First-principles data

compound  symmetry  theory  remark  net spin moment [μB/atom]
HgZn4Se5  C2  r2SCAN+rVV10  -  0.0
Pa2Sn4O9 (protactinium tin oxide)  C2/m  DFT-r2SCAN  -  0.0
TbMgPb intermetallic  I4/mmm  DFT-r2SCAN  4f moments left out  0.0
CN3Ta  Cmc2_1  r2SCAN+rVV10  -  0.0
TcFe2Co intermetallic  Cmcm  DFT-PBEsol  -  0.0
ScRu3Au  Pmma  DFT-r2SCAN  -  0.0
AlTiS3 (aluminum titanium sulfide)  C2/m  r2SCAN+U+rVV10  -  0.0
Cu2FO2Rh  P2_1/m  r2SCAN+U  -  0.0
Ti4CrFeC4H2  P4mm  DFT-r2SCAN  -  0.0
BaCoGaN2 (barium cobalt gallium nitride)  P-1  DFT-r2SCAN  -  0.0
In4As2Se3  Imm2  r2SCAN+rVV10  -  0.0
In4Pa2O11 (indium protactinium oxide)  P2  DFT-r2SCAN  -  0.0
YMoAlC (yttrium molybdenum aluminum carbide)  Pnma  DFT-r2SCAN  -  0.0
Fe3Pd2Pt intermetallic  Cmmm  DFT-r2SCAN  -  1.8
Fe2BiO  I41/amd  DFT-r2SCAN  -  0.0
Ba4SnC3 (barium tin carbide)  P2_1/m  DFT-r2SCAN  -  0.0
BO6PdTa  P4_2/m  DFT-r2SCAN  -  0.0
O7STi2  I4/mcm  r2SCAN+rVV10  -  0.0
KLi3Ti2F12 (potassium lithium titanium fluoride)  P312  DFT-r2SCAN  -  0.0
Ga2CrO5 (gallium chromium oxide)  P2/m  r2SCAN+U  the magnetic order is undecided  0.2
NbO5P  C222_1  r2SCANh  -  0.0
SrGaS3 (strontium gallium sulfide)  C2  DFT-r2SCAN  -  0.0
CaO6Pd2Se  P-1  DFT-r2SCAN  the magnetic order is undecided  0.0
Fe2Co2B (iron cobalt boride)  Pmmn  DFT-r2SCAN  the magnetic order is undecided  1.5